First-principles data

perovskite phase of KNbO3, (110)-oriented film under 0% biaxial strain, space group R3m, pseudocubic setting with a ≤ b
functional: DFT (LDA)
remark: the same calculation in r2SCAN+rVV10 missed its lab check; the cell is polar, so this may be a frozen ferroelectric's response; one mode may be slightly unstable; r2SCAN+rVV10 missed a lab check of how strain shifts anatase's soft mode
frequency of the a-polarised soft phonon: 160 1/cm
wavenumber of the soft transverse optical phonon polarised along b: 160 1/cm
soft phonon frequency for polarization along c: 159 1/cm
a-axis soft-mode contribution normalized to the a-axis ionic dielectric constant: 0.72
relative weight of the soft mode in the phonon part of the permittivity (E ∥ b): 0.72
fractional soft-mode contribution to ε_ion along c: 0.74